AM05 run on ScIn3GaN5 [R3m], Al substituting for In (site 1 of 3), 1 in 9 (remark: doubtful: it includes the strain energy of another functional's geometry) finished: ΔE_sub = -2.78 eV
r2SCAN+rVV10 run on monoclinic CaY2Se4 (calcium yttrium selenide) [P2/m], Te(Se) defect (5-fold site), 1 in 16 (remark: doubtful: it includes the strain energy of another functional's geometry) finished: ΔE_sub = 1.00 eV
hybrid DFT (HSE06) run on PdSn4 [C2/m], Pb substituting for Sn (site 3 of 3), 1 in 24 finished: ΔE_sub = 0.09 eV
MACE-MPA-0 (machine-learned potential) run on A15 Ta3Au [Pm-3n], Sc substituting for Ta, 1 in 24 finished: ΔE_sub = -0.18 eV